## Rb2SiAs2 [Ibam]
HSE06 + SOC results
undoped conductivity over relaxation time (900 K): 0.00021 ×10¹⁸ per Ω m s

## BaPd3Ag2 [No. 191]
r2SCAN meta-GGA results
phonon energy below which half of the resistivity at 77 K lies: 7.6 meV